Computed values

A neutral Se vacancy (next to 2 Cd and 2 Zn) in MgCdZn2Se4 in Pmm2 (32-atom cell) was studied in hybrid DFT (HSE06), where its calculated widest gap near the Fermi level equals 2.000 eV and its calculated gap between filled and empty levels equals 2.000 eV.